Computed values

Calculations on Cl₄Cs₂InLi (space group P4mm, no. 99) (using the Cs₂LiAgCl₄ cell parameters) with PW91 yield a computed bandgap of 2.5 eV.
With r2SCAN, we obtain for Ga3PAs2 (space group Imm2) a computed bandgap of 1.1 eV.